- SCl7Br (space group Cm): r2SCAN+D4 V/N 28.9 A^3/atom